First-principles data

U2C2Se in C2/c, (100) surface; RPBE; E_ads(H) from RPBE: -0.43 eV; RPBE E_ad(CH₃): 0.63 eV; H adsorption energy minus CH₃ adsorption energy (RPBE): -1.06 eV
WFeB in Pnma, (210) surface; RPBE; E_ads(H) from RPBE: -0.684 eV